DFT results

formula; symmetry; system; theory; result
4H-SiC with aluminum doping of 10^20 cm⁻³ for a growth temperature of 2200 °C and an anion share of 0.5; -; -; VASP (PBEsol); "log10 of the hole concentration in cm⁻³ 19.40; acceptor ionisation energy 0.160 eV; common logarithm of the solubility per cubic centimeter 20.63; dopant supersaturation -0.622 eV"
hexagonal Ba3LiN; P63/mmc; (10-10) slab; PBE; E_vac − E_F 2.6 eV
Sc2Sb; P4/nmm; -; PBE; "mass density 5.01 g/cm³; formation energy with respect to competing phases -20 meV atom⁻¹; crystal binding energy relative to isolated atoms 4.43 eV atom⁻¹; electronic DOS g(E_F) 0.76 per eV per atom"
tetragonal CaCl5Cs3; I4/mcm; -; r2SCAN+U, scaled to measurement; r2SCAN+U-derived photon energy of Mn(II) emission 2.33 eV